Within RPBE ΔSCF on r2SCAN+rVV10 geometries, a surface Cu atom (bonded to 9 Cu, and to Cl of the adsorbate; 0.1 Å above the adsorbate-free surface's top heavy atom; one of 3 alike) beside intact adsorbed Al2Cl6 on clean Cu(111) surface (θ = 1.14 nm⁻²) (remark: its lab check passed, but had no case like this; partly dissociated, with a bond stretched by over 18%; at best metastable, as a reacted form is lower) is found to have a Cu 2p3/2 core-level binding energy relative to E<sub>F</sub> (calibrated against one experimental peak) of 932.59 eV and a Cu 2p3/2 relative binding energy (substrate line set to zero) of -0.22 eV.